DFT results

Crystal, Space group, Case, Method, Remark, Formation energy [eV/atom]
CaSnCd2O4, P1, -, GGA-PBEsol, -, -1.56
InCuGa2Te4, No. 121, -, GGA-PBEsol, -, -0.09
AgGe2Te3, No. 15, -, GGA-PBEsol, -, -0.08
MnFe3B4, No. 25, -, LDA, -, -0.50
NaInBiH, No. 186, -, r²SCAN-L, doubtful: it includes the strain energy of another functional's geometry, -0.18
Pb4S3Te, No. 65, -, SCAN, doubtful: it includes the strain energy of another functional's geometry, -0.54
Ti2Nb2CrN5, No. 166, ordered R-3m structure with 14% unlike-atom pairs, GGA-PBEsol, -, -1.33
CoAgPtNiAl4, No. 47, -, PET-OMat-S (machine-learned potential), -, -0.55
Pt2NbGe2, I4/mmm, -, r²SCAN, -, -0.11
SrIrIn2, No. 63, -, LDA, doubtful: it includes the strain energy of another functional's geometry, -0.43
Cs2MgSi, Cmcm, -, GGA-PBEsol, -, 0.04
CaMn3SiGe3O12, No. 148, -, GGA-PBEsol, not the ground state, -1.84
Nb4Te5S3, No. 8, -, r²SCAN, doubtful: it includes the strain energy of another functional's geometry, -0.79
CGe13Si2, No. 156, -, r²SCAN, -, 0.19
Na2H4InO4F, No. 129, -, SevenNet-l3i5+D3(BJ) (machine-learned potential), -, -1.50
Ag2Ga2SSe3, P1, P1 order with 58% unlike pairs, GGA-PBEsol, -, -0.37